Calculated properties

crystal & symmetry & system & method & remark & result \\
\hline
TiRhPtAu & Pmmm & - & WC+SOC & doubtful: the average over energy may be far from the value at the Fermi level itself, and can even change the other way & density of states within about 0.2 eV of the Fermi level 0.425 states/eV per atom \\
CuAg2Sn & I4/mmm & - & HSE06 & - & density of states within about 0.2 eV of the Fermi level 0.235 states/eV per atom; shear modulus (Hill average) 13.74 GPa; Young's modulus (Hill average) 39.16 GPa; elastic constant C11 98.95 GPa; elastic constant C12 97.88 GPa; elastic constant C13 69.61 GPa \\
LaPtSn2Si & I4mm & - & LDA+U & - & density of states within about 0.2 eV of the Fermi level 0.298 states/eV per atom \\
V2Pt3Zn & P4/mmm & under uniaxial strain of +1.5% in the [001] direction & r2SCAN & - & density of states within about 0.2 eV of the Fermi level 0.567 states/eV per atom; energy relative to the unstrained cell 2.571 meV/atom; uniaxial stress, positive in tension 3.885 GPa \\
NbCu2 & I4/mmm & - & WC & - & density of states within about 0.2 eV of the Fermi level 0.780 states/eV per atom \\
TiPtAl2 & P4/mmm & on the lattice of TiNiAl2 & r2SCAN & - & density of states within about 0.2 eV of the Fermi level 0.304 states/eV per atom; mean Fermi velocity 4.550 10⁵ m/s; Drude plasma energy (mean over directions) 3.913 eV; Drude plasma energy (in the basal plane) 3.663 eV; Drude plasma energy (along c) 4.372 eV; resistivity times mean free path, ρλ (mean over directions) 18.16 10⁻¹⁶ Ω m² \\
W2PtIr & Amm2 & - & HSE06 & - & density of states within about 0.2 eV of the Fermi level 0.459 states/eV per atom \\
WGe & P213 & uniaxial [111] strain of -4.5%, laterally clamped & LDA+SOC & - & density of states within about 0.2 eV of the Fermi level 0.588 states/eV per atom \\
Cu4MnSe4 & I-42m & external pressure of 8 GPa & PBEsol & - & density of states within about 0.2 eV of the Fermi level 0.313 states/eV per atom; spin polarisation near the Fermi level 93.91 %; largest spin moment on one atom 3.067 μB \\
Ti2GeC & R3m & - & HSE06 & - & density of states within about 0.2 eV of the Fermi level 0.321 states/eV per atom; mean Fermi velocity 6.271 10⁵ m/s \\
Re3Si & Pm-3n & - & PBEsol+SOC & - & density of states within about 0.2 eV of the Fermi level 0.901 states/eV per atom \\
PdIn6 & P4/mmm & - & LDA & - & density of states within about 0.2 eV of the Fermi level 0.468 states/eV per atom \\
Mg4ZnCu3 & P4/mmm & - & r2SCAN & - & density of states within about 0.2 eV of the Fermi level 0.255 states/eV per atom \\
HfZrSnC & P63mc & - & rVV10 & - & density of states within about 0.2 eV of the Fermi level 0.413 states/eV per atom \\
ZnMg & R-3m & - & vdW-DF-cx & - & density of states within about 0.2 eV of the Fermi level 0.422 states/eV per atom \\
Ca4Pd4ZnHg & C2/m & - & HSE06 & - & density of states within about 0.2 eV of the Fermi level 0.353 states/eV per atom \\
hexagonal RhB & - & - & LDA & - & density of states within about 0.2 eV of the Fermi level 0.131 states/eV per atom \\
Lu3Al & Pm-3m & at the lattice parameters of La3Al & PBEsol & - & density of states within about 0.2 eV of the Fermi level 1.013 states/eV per atom; mean Fermi velocity 3.477 10⁵ m/s \\
Zr3AlC & Pm-3m & on the lattice of Ti3AlC & HSE06 & - & density of states within about 0.2 eV of the Fermi level 0.249 states/eV per atom \\
ZrTiSi4 & C2/m & - & SG4 & - & density of states within about 0.2 eV of the Fermi level 0.609 states/eV per atom \\
NbRu2Mo3 & Amm2 & - & HSE06 & - & density of states within about 0.2 eV of the Fermi level 0.579 states/eV per atom \\
YPb2 & Cmcm & (100) in-plane biaxial strain of -0.75% & r2SCAN & - & density of states within about 0.2 eV of the Fermi level 0.461 states/eV per atom \\
MgCd3 & Pm-3m & - & LDA & - & density of states within about 0.2 eV of the Fermi level 0.354 states/eV per atom; mean Fermi velocity 12.37 10⁵ m/s \\
SnMoS4 & Pm & - & r²SCAN+D3(BJ) & - & density of states within about 0.2 eV of the Fermi level 0.305 states/eV per atom \\
NbZr2CN2 & I4mm & - & rMS-RPBEl & - & density of states within about 0.2 eV of the Fermi level 0.312 states/eV per atom \\
Li7Sb & P-6m2 & - & r2SCAN & - & density of states within about 0.2 eV of the Fermi level 0.264 states/eV per atom \\
CuZn3 & I4/mmm & - & r2SCAN & - & density of states within about 0.2 eV of the Fermi level 0.220 states/eV per atom; mean Fermi velocity 11.69 10⁵ m/s; Drude plasma energy (mean over directions) 9.051 eV; Drude plasma energy (in the basal plane) 9.195 eV; Drude plasma energy (along c) 8.757 eV; resistivity times mean free path, ρλ (mean over directions) 8.789 10⁻¹⁶ Ω m² \\
Ca4Ru & Pm-3m & - & PBEsol & - & density of states within about 0.2 eV of the Fermi level 0.946 states/eV per atom; shear modulus (Hill average) 14.90 GPa; Young's modulus (Hill average) 38.17 GPa; elastic constant C11 59.65 GPa; elastic constant C12 13.81 GPa; elastic constant C44 11.09 GPa \\
HgAl2PbBr4 & C2/m & - & optB86b-vdW & - & density of states within about 0.2 eV of the Fermi level 0.156 states/eV per atom \\
LaScPt2Zn & I-4m2 & +3% biaxial strain in the (001) plane, other dimensions held & r²SCAN+SOC & - & density of states within about 0.2 eV of the Fermi level 0.688 states/eV per atom; energy relative to the unstrained cell 24.82 meV/atom; mean in-plane stress, positive in tension 5.910 GPa \\
CaYPt4Zn2 & P-6m2 & - & WC & - & density of states within about 0.2 eV of the Fermi level 0.401 states/eV per atom \\
Sc4Sb3Se & Pmm2 & - & PBEsol & - & density of states within about 0.2 eV of the Fermi level 0.429 states/eV per atom; shear modulus (Hill average) 42.83 GPa; Young's modulus (Hill average) 107.7 GPa; Poisson's ratio (Hill average) 0.257; longitudinal speed of sound in a polycrystal 4.909 km/s; transverse speed of sound in a polycrystal 2.807 km/s \\